Calculated properties

According to an independent-particle absorption spectrum (r2SCAN, shifted to HSE06's gap), ordered K₀.₅Li₅.₅BP₃O₈ in Imm2 has a calculated blueshift of the optical absorption onset from the electronic band gap of 0.18 eV, a birefringence Δn at 589 nm of 0.388 and a 589 nm refractive index of 1.82.
According to DFT (r2SCAN), beryllium silicon nitride in P-4m2 (temperature: 300) has a phonon thermal conductivity along the c axis at 300 K from r2SCAN Boltzmann transport calculations of 173.23 W m-1 K-1.